Calculated properties

We ran DFT-HSE06 on monoclinic TiHfSe4 [Pm] (remark: doubtful: it includes the strain energy of another functional's geometry) and found that its total energy with respect to the P21/m configuration with 50% unlike-atom pairs is -0.290 meV atom⁻¹.